Calculated properties

Task: estimate the rev-vdW-DF2 result for the solid phase of Mn(SiCl$_3$)(CO)$_5$ (molecular crystal, space group P21/c, Z = 8 in the primitive cell) (remark: this method missed its lab check on differences between like compounds).
Answer: zero-point energy contribution to the sublimation enthalpy -3.0 kJ/mol

Q: What does rev-vdW-DF2 give for solid Ni(C12H28NP2Te)2 (C12H28NP2Te has SMILES CC(C)P(N=P([Te-])(C(C)C)C(C)C)C(C)C) (molecular crystal, SG P$\bar{1}$, 1 f.u./primitive cell) (remark: this method missed its lab check on differences between like compounds)?
A: The zero-point energy contribution to the sublimation enthalpy is -5.6 kJ/mol.

Task: estimate the rev-vdW-DF2 result for solid Ti(C5H4SiMe3)(C7H7) (C5H4SiMe3 has SMILES C[Si](C)(C)c1cc[cH-]c1, C7H7 has SMILES C1=CC=C[CH-]C=C1) (molecular crystal, P21/c symmetry, primitive-cell Z = 4, hypothetical structure with the Zr analogue as template) (remark: this method missed its lab check on differences between like compounds).
Answer: zero-point energy contribution to the sublimation enthalpy -3.8 kJ/mol

Q: What does rev-vdW-DF2 give for the solid-to-gas transition 2 HfI$_4$ → Hf$_2$I$_8$ (C2/c chain phase, primitive cell of 4 formula units) (remark: this method missed its lab check on differences between like compounds)?
A: The zero-point energy contribution to the sublimation enthalpy is -1.8 kJ/mol.

Q: What does rev-vdW-DF2 give for the sublimation Ga2(dmae)2(Me)4(s) → Ga2(dmae)2(Me)4(g) (molecular crystal, space group Pna21, hypothetical packing copied from the In analogue) (remark: this method missed its lab check on differences between like compounds)?
A: The zero-point energy contribution to the sublimation enthalpy is -3.5 kJ/mol.

Task: estimate the rev-vdW-DF2 result for solid Co(C14H24N2)(C5H5) (C14H24N2 has SMILES C(C=NC1CCCCC1)=NC1CCCCC1) (molecular crystal, space group P-1, 2 formula units per primitive cell) (remark: this method missed its lab check on differences between like compounds).
Answer: zero-point energy contribution to the sublimation enthalpy -2.5 kJ/mol

Task: estimate the rev-vdW-DF2 result for solid Ga(NMe3)H3 (molecular crystal, space group R3) (remark: this method missed its lab check on differences between like compounds).
Answer: zero-point energy contribution to the sublimation enthalpy -2.9 kJ/mol

Q: What does rev-vdW-DF2 give for the sublimation Al2(C2H7N2)2(Me)4(s) → Al2(C2H7N2)2(Me)4(g) (C2H7N2 has SMILES CN(C)[NH-]) (molecular crystal, space group P-1, 1 formula unit per primitive cell, hypothetical packing copied from the Ga analogue) (remark: this method missed its lab check on differences between like compounds)?
A: The zero-point energy contribution to the sublimation enthalpy is -5.5 kJ/mol.

Task: estimate the rev-vdW-DF2 result for Cr(CH3COCHCOCH3)3 in solid form (molecular crystal, space group P21/c, Z = 4 in the primitive cell) (remark: this method missed its lab check on differences between like compounds).
Answer: zero-point energy contribution to the sublimation enthalpy -6.1 kJ/mol

Q: What does rev-vdW-DF2 give for the sublimation Hf2(NMe2)8(s) → Hf2(NMe2)8(g) (molecular crystal, space group C2/c, Z = 2 in the primitive cell) (remark: this method missed its lab check on differences between like compounds)?
A: The zero-point energy contribution to the sublimation enthalpy is -2.0 kJ/mol.

Q: What does rev-vdW-DF2 give for the reaction Mo$_2$(O$_2$CCF$_3$)$_4$(cr) = Mo$_2$(O$_2$CCF$_3$)$_4$(g) (molecular crystal, SG P$\bar{1}$, 1 f.u./primitive cell) (remark: this method missed its lab check on differences between like compounds)?
A: The zero-point energy contribution to the sublimation enthalpy is -3.0 kJ/mol.

Q: What does rev-vdW-DF2 give for the solid phase of SiF$_4$ (hypothetical molecular crystal built by substitution in the Ge analogue's structure, I$\bar{4}$3m, 1 f.u. in the primitive cell) (remark: this method missed its lab check on differences between like compounds)?
A: The zero-point energy contribution to the sublimation enthalpy is -1.9 kJ/mol.

Task: estimate the rev-vdW-DF2 result for the sublimation 1/2 Zr2(thd)2(OiPr)6(s) → ZrC20H40O5(g) (molecular crystal, space group P-1, 1 formula unit per primitive cell, an ordered model of a disordered crystal) (remark: this method missed its lab check on differences between like compounds).
Answer: zero-point energy contribution to the sublimation enthalpy -5.5 kJ/mol

Task: estimate the rev-vdW-DF2 result for solid Hf(C11H19O2)4 (C11H19O2 has SMILES CC(C)C(=O)C=C([O-])CC(C)(C)C) (molecular crystal, space group C2/c, 2 formula units per primitive cell) (remark: this method missed its lab check on differences between like compounds).
Answer: zero-point energy contribution to the sublimation enthalpy -3.2 kJ/mol

Q: What does rev-vdW-DF2 give for solid Ru(C5H3BrI)(C5H5) (C5H3BrI has SMILES Brc1c[cH-]cc1I) (molecular crystal, space group P212121, 4 formula units per primitive cell, hypothetical packing copied from the Fe analogue) (remark: this method missed its lab check on differences between like compounds)?
A: The zero-point energy contribution to the sublimation enthalpy is -1.6 kJ/mol.

Task: estimate the rev-vdW-DF2 result for solid W(C4H6)3 (C4H6 has SMILES C=CC=C) (molecular crystal (hypothetical), prototype: Mo analogue, space group: P63/m, f.u. per primitive cell: 2, disorder: approximated by an ordered model) (remark: this method missed its lab check on differences between like compounds).
Answer: zero-point energy contribution to the sublimation enthalpy -1.9 kJ/mol